First-principles data

AgHgInSe3 (C2221) by r²SCAN+rVV10 => V/N 27.4 Å³/atom
Al4Rh2O9 (P63/mmc, #194) by HSE06 hybrid DFT => calculated direct gap Eg^dir 4.03 eV, calculated band gap including spin-orbit coupling 4.01 eV, density 5.32 g/cc, E_compound − E_competing phases 64 meV atom⁻¹
ordered Ga0.2Al0.8P (Cm, #8), temperature: 300, grain: 20 by Boltzmann equation in PET-MAD, on a structure that the potential relaxed and DFT didn't => coherence (tunnelling) conductivity normalised to total κL at 300 K (BTE, MLIP force constants) 0.47 %, four-phonon scattering rate normalized to the total rate for heat-carrying phonons at 300 K (BTE with MLP force constants) 5.9 %, phonon mean free path at 50% cumulative lattice thermal conductivity at 300 K (BTE, machine-learning potential) 332.5 nm, phonon thermal conductivity along a at 300 K from the BTE with MLIP force constants 37.95 W/(m K), κph,b (300 K, MLIP + BTE) 52.30 W/(m K), lattice thermal conductivity along [001] at 300 K obtained by solving the BTE with MLIP force constants 34.80 W/(m K)
Sr2Fe3O3Se2 (Pbam, #55) by Boltzmann equation in r²SCAN (remark: without scattering by spins) => r2SCAN anisotropy ratio (max/min) of the lattice thermal conductivity κL at 300 K 2.7, κ_lat along the lowest-conductivity axis (T = 300 K, r²SCAN) 1.33 W/(m K), average κL at 300 K (BTE, r2SCAN) 2.33 W/(m K)